We ran r2SCAN+rVV10 on orthorhombic NOF (nitrosyl fluoride) (space group P212121, orthorhombic) and found that its shear modulus μ is 6.6 GPa, its modulus of elasticity is 16.5 GPa, its Poisson's ratio (μ) is 0.25, its crystallographic density Dx is 2.03 g/cm^3, its B is 10.9 GPa and its A^U is 0.33. Experimentally, NOF (solid) has a density of 1.719 g/cm³ (solid, below melting point).
When monoclinic Ag1 Cr3 O8 (space group C2/m, monoclinic) is calculated with r2SCAN+U, the electron effective mass along the a axis is 5.2 mₑ, the electron effective mass along b is 8.5 mₑ and the effective mass of electrons along the ab-plane normal is 11 mₑ.
When monoclinic As2 Sr1 (space group P21/m, monoclinic) is calculated with r2SCAN+rVV10, the unscreened plasma frequency is 0.74 eV, the Fermi-surface rms average of vF is 3.50 ×10⁵ m/s, the interconnect figure of merit ρλ is 344 ×10⁻¹⁶ Ω m², the ωp,min is 0.56 eV, the maximum Drude plasma frequency is 0.92 eV and the electrical resistivity times electron mean free path (ρ·λ) for transport along the best axis is 257 ×10⁻¹⁶ Ω m².
We ran r2SCAN on tetragonal Mg1 Sc1 Sn2 (space group P4/mmm, tetragonal) and found that its unscreened plasma frequency is 6.28 eV, its Fermi-surface rms average of vF is 7.89 ×10⁵ m/s, its interconnect figure of merit ρλ is 10.7 ×10⁻¹⁶ Ω m², its ωp,min is 5.46 eV, its maximum Drude plasma frequency is 6.65 eV and its electrical resistivity times electron mean free path (ρ·λ) for transport along the best axis is 9.86 ×10⁻¹⁶ Ω m².
When Ag2Ga2GeO6 (space group C2/m) is calculated with r2SCAN, the number of electrons in occupied 4s states per Ge atom is 0.6, the barycentre of the filled part of the Ge 4s band referenced to the valence band edge Ev is -8.47 eV, the number of electrons in occupied 4p states per Ge atom is 0.9, the barycentre of the filled part of the Ge 4p band referenced to the valence band edge Ev is -5.42 eV, the number of electrons in occupied 2p states per O atom is 5.0 and the barycentre of the filled part of the O 2p band referenced to the valence band edge Ev is -3.84 eV.
We ran r2SCAN+rVV10 on monoclinic Al2 Ga1 Te3 (space group C2/m, monoclinic) and found that its shear modulus μ is 13.5 GPa, its modulus of elasticity is 33.6 GPa, its Poisson's ratio (μ) is 0.25, its crystallographic density Dx is 4.50 g/cm^3, its B is 18.6 GPa and its A^U is 2.7.
We ran r2SCAN on MgAu6Ge (space group I4/mmm) (remark: elastically unstable) and found that its crystallographic density Dx is 14.9 g/cm^3.
When La6Pd2In (space group Immm) is calculated with r2SCAN, the mean Bader basin volume V_Bader of La is 30.4 Å³, the mean Bader basin volume V_Bader of Pd is 30.0 Å³ and the mean Bader basin volume V_Bader of In is 42.3 Å³.
We ran r2SCAN+rVV10 shifted to the HSE06 gap on rhombohedral Au1 S2 Sb1 (space group R-3m, rhombohedral) and found that its computed offset of the absorption onset above the band gap is 1.36 eV, its direct optical absorption onset E_onset at 10 μm⁻¹ is 2.40 eV, its α at 589 nm (direct transitions only) is 0.00 per μm and its photovoltaic efficiency limit of a 0.5 μm film from direct optical transitions is 5.0 %.
When hexagonal Au1 Cu1 Zr1 (space group P-6m2, hexagonal) is calculated with r2SCAN, the interband contribution to ε2 at 3 eV is 12 and the interband contribution to ε2 at 5 eV is 5.9.
When half-Heusler NbIrGe (space group F-43m) is calculated with r2SCAN, the 11 component of the elastic stiffness tensor in Voigt notation is 290 GPa, the 12 component of the elastic stiffness tensor in Voigt notation is 163 GPa and the 44 component of the elastic stiffness tensor in Voigt notation is 102 GPa.
When tetragonal Ce1 Cu2 O2 Te2 Y1 (space group P4mm, tetragonal) is calculated with r2SCAN, the net spin moment is 0.0 μ_B/atom.
We ran r2SCAN on tetragonal Ga1 Ir2 Li2 Si1 Ti2 (space group P-4m2, tetragonal) and found that its interband contribution to ε2 at 3 eV is 15 and its interband contribution to ε2 at 5 eV is 19.
When rhombohedral Au1 Ba6 Ir1 Pt2 (space group R3, rhombohedral) is calculated with r2SCAN (remark: metallic, and in good metals electrons carry most of the heat), the B/G is 2.63, the longitudinal wave velocity is 2.47 km/s, the transverse wave speed cT is 1.24 km/s, the Debye-averaged speed of sound is 1.39 km/s, the Debye temperature TD is 122 K and the minimum lattice thermal conductivity is 0.24 W m⁻¹ K⁻¹.
When hexagonal B6 Hf2 V1 (space group P6/mmm, hexagonal) is calculated with r2SCAN, the unscreened plasma frequency is 3.58 eV, the Fermi-surface rms average of vF is 4.69 ×10⁵ m/s, the interconnect figure of merit ρλ is 19.6 ×10⁻¹⁶ Ω m², the ωp,min is 3.38 eV, the maximum Drude plasma frequency is 3.96 eV and the electrical resistivity times electron mean free path (ρ·λ) for transport along the best axis is 15.4 ×10⁻¹⁶ Ω m².
We ran r2SCAN on BaCaAg2Au2 (space group P-3m1) and found that its magnitude of the Ca quadrupole coupling constant is 1.33 MHz, its highest NQR transition frequency for Ca is 0.285 MHz, its main component Vzz of the EFG tensor at Ag is 8.14 ×10²¹ V/m² and its Ag-site field-gradient asymmetry parameter is 0.00.
We ran r2SCAN on tetragonal Co2 Cu1 Pt3 (space group P4/mmm, tetragonal) and found that its shear modulus μ is 94.3 GPa, its modulus of elasticity is 249 GPa, its Poisson's ratio (μ) is 0.32, its crystallographic density Dx is 15.9 g/cm^3, its B is 226 GPa and its A^U is 0.84.
When triclinic C15H20ClNO3 (space group P-1, triclinic) is calculated with r2SCAN with spin–orbit coupling, the valence-band spin splitting is 0.00 meV, the valence-band spin-splitting strength αv is 0.00 eV Å, the conduction-electron spin splitting is 0.00 meV and the conduction-band spin-splitting coefficient α is 0.00 eV Å.
We ran r2SCAN on monoclinic Al1 Ca2 Ni2 (space group C2/c, monoclinic) and found that its reflectance at 450 nm is 52 %, its reflectance at 550 nm is 59 %, its reflectance at 633 nm is 62 % and its reflectance at 650 nm is 63 %.
We ran r2SCAN on PtAgAu4 (space group Cmmm) and found that its DOS(EF) (with SOC) is 0.29 per eV per atom.
When C4H10N2O (space group P21/c) is calculated with r2SCAN+rVV10 shifted to the HSE06 gap, the index of refraction along a at a wavelength of 589 nm is 1.55, the index of refraction for b-polarized light (589 nm) is 1.63 and the refractive index along c* at a wavelength of 589 nm is 1.65.
We ran r2SCAN on triclinic Ca1 Hf7 O15 (space group P-1, triclinic) and found that its splitting of the top two valence bands is 0.00 eV.
We ran r2SCAN on monoclinic Co1 Cr2 Pt8 (space group C2/m, monoclinic) and found that its modulus of the Cr atomic spin moment with SO coupling is 2.98 Bohr magnetons, its modulus of the Co atomic spin moment with SO coupling is 2.24 Bohr magnetons and its modulus of the Pt atomic spin moment with SO coupling is 0.12 Bohr magnetons.
When tetragonal Al1 Hf2 Mo1 (space group P4/mmm, tetragonal) is calculated with r2SCAN, the DOS at EF is 0.51 per eV per atom.